Calculations on an O atom (bonded to 3 In and 1 Zn; 2.80 Å from the defect) at an O vacancy (charge +2; the missing O was bonded to 3 In and 1 Ga; nearest metals In at 2.2 Å, Ga at 2.4 Å, In at 2.4 Å, In at 2.6 Å and Ga at 3.4 Å) in a-InGaZnO4 with DFT (r2SCAN) (remark: such values missed their lab check; a learned potential made the glass) yield a ¹⁷O quadrupolar coupling constant C_Q of 3.38 MHz and an electric-field-gradient (EFG) asymmetry η of 0.39.